r2SCAN molecular dynamics gives the recoil ejection of N from the surface of (10-10)-oriented beta-Si₃N₄ with 4.5 NH₂ plus 4.5 NH per nm² of surface (1.32 nm² slab at 0 K, N launched at 17.59 eV along the outward normal from 2.70 Å below the top atom, 3 bonds to substrate Si, single run) a magnetization integrated over the atomic spheres of the N at 47.71 fs of 1.83 μB, a magnetization integrated over the atomic spheres of the N at 59.71 fs of 1.90 μB and a magnetization integrated over the atomic spheres of the N at 71.71 fs of 1.92 μB.